{"compound": "AlH2F adsorbed on Ru(0001)", "method": "rev-vdW-DF2", "nearest surface Ru distance from adsorbate Al [angstrom]": 2.52, "nearest surface Ru distance from adsorbate H [angstrom]": 1.68, "adsorbate Al–F bond length [angstrom]": 1.66, "adsorbate Al–H bond length [angstrom]": 1.93}